DFT results

We ran rev-vdW-DF2 on Sn4AsS2Cl [Pm, monoclinic] and found that its mean Sn–neighbor distance (3 nearest neighbors) is 2.717 angstrom.